Computed values

## AlB7Sb8 (Imm2)
r2SCAN results
electron band mass: 0.22 m₀